Calculated properties

compound  space group  theory  density of electronic states g(E) within roughly 0.2 eV on either side of the Fermi level [states/eV per atom]
tetragonal CoMoSi<sub>4</sub>  P4/mmm, no. 123  GGA-PBE  0.361
orthorhombic Ru<sub>2</sub>CoSi<sub>6</sub>  Immm, no. 71  LDA  0.325